monoclinic HfO2 (space group P21/c), N on O's site next to a vacancy of O, charge 0, spin 1/2, on the O site with 4 Hf at a mean 2.20 Å and the O site with 3 Hf at a mean 2.08 Å, about C1 symmetry, nucleus: Hf with 5 O at 2.07 to 2.17 Å and 1 N at 2.12 Å, 4.1 Å from the atom with the most spin
functional: HSE
remark: hardly checked against measurements for such a metal; the orbital term is left out, and may be large; the isotropic part lacks core polarization
principal ¹⁷⁷Hf hyperfine value (smallest in size): 55.2 MHz
principal ¹⁷⁷Hf hyperfine value (middle in size): 59.7 MHz
principal ¹⁷⁷Hf hyperfine value (largest in size): 76.5 MHz